{"compound": "ScAgGa intermetallic", "space_group": "P-6m2", "method": "RPA@r²SCAN", "formation energy [eV per atom]": -0.44}
{"compound": "CoCu3Al3 intermetallic", "space_group": "R3m", "method": "PET-OMat-S (machine-learned potential)", "formation energy [eV per atom]": -0.14}
{"compound": "titanium manganese fluoride Ti2MnF9", "space_group": "P-3m1", "method": "TM", "remark": "doubtful: it includes the strain energy of another functional's geometry", "formation energy [eV per atom]": -3.18}
{"compound": "W2CrTe4Se2", "space_group": "P3m1", "system": "FM", "method": "r²SCAN+rVV10", "formation energy [eV per atom]": -0.20}
{"compound": "Ti3TaCo4Cu4 intermetallic", "space_group": "Pmm2", "method": "GGA-PBEsol", "formation energy [eV per atom]": -0.09}
{"compound": "Y2LuZn6Al6", "space_group": "Fmmm", "method": "GGA-PBEsol", "formation energy [eV per atom]": -0.40}
{"compound": "Cd3SbI3", "space_group": "Pm-3m", "method": "PET-OMat-S (machine-learned potential)", "formation energy [eV per atom]": -0.35}
{"compound": "Ga2AlAs3", "space_group": "Cmc21", "system": "Cmc21 order with 56% unlike pairs", "method": "r2SCAN meta-GGA", "formation energy [eV per atom]": -0.50}
{"compound": "scandium iron carbide Sc2FeC2", "space_group": "C2/m", "method": "LAK", "remark": "doubtful: it includes the strain energy of another functional's geometry", "formation energy [eV per atom]": -0.31}
{"compound": "La2Ni4GaAl3", "space_group": "P-4m2", "method": "r2SCAN meta-GGA", "formation energy [eV per atom]": -0.52}
{"compound": "Pb2ZnWO6 (lead zinc tungstate)", "space_group": "Fm-3m", "method": "LAK", "remark": "doubtful: it includes the strain energy of another functional's geometry", "formation energy [eV per atom]": -1.89}
{"compound": "Fe2B3", "space_group": "Cmcm", "method": "HSE06 hybrid DFT", "remark": "doubtful", "formation energy [eV per atom]": -0.08}
{"compound": "Ti5Ir intermetallic", "space_group": "P4/mmm", "method": "GGA-PBEsol", "formation energy [eV per atom]": -0.31}
{"compound": "yttrium lutetium phosphide YLuP", "space_group": "P4/nmm", "method": "PET-OMAD-S (machine-learned potential)", "formation energy [eV per atom]": -0.98}
{"compound": "Ti2FePd9 intermetallic", "space_group": "P4/mmm", "method": "optPBE-vdW", "remark": "doubtful: it includes the strain energy of another functional's geometry", "formation energy [eV per atom]": -0.43}
{"compound": "HfTa3Nb2Ru6 intermetallic", "space_group": "P4mm", "method": "SevenNet-l3i5 (machine-learned potential)", "formation energy [eV per atom]": -0.34}
{"compound": "BaAu2SiSe4", "space_group": "I222", "method": "r2SCAN meta-GGA", "formation energy [eV per atom]": -0.87}
{"compound": "OsTeSe", "space_group": "P2/m", "method": "PET-OMat-S (machine-learned potential)", "formation energy [eV per atom]": -0.07}
{"compound": "ZrSn3S6Te2", "space_group": "P3m1", "method": "r²SCAN+D3(BJ)", "formation energy [eV per atom]": -0.71}
{"compound": "AgZn5 intermetallic", "space_group": "Cmmm", "method": "HSE06 hybrid DFT", "formation energy [eV per atom]": 0.01}
{"compound": "MgMn2Cl6", "space_group": "C2/m", "method": "r²SCAN+rVV10", "remark": "not the ground state", "formation energy [eV per atom]": -1.87}
{"compound": "Hf4Ta4MnFe7", "space_group": "P-43m", "method": "r2SCAN meta-GGA", "formation energy [eV per atom]": -0.09}
{"compound": "Ba4PbSeI2", "space_group": "P2/m", "method": "r2SCAN meta-GGA", "formation energy [eV per atom]": -1.72}
{"compound": "calcium lead titanium oxide CaPbTi2O6", "space_group": "P4mm", "method": "r²SCAN+rVV10", "formation energy [eV per atom]": -3.03}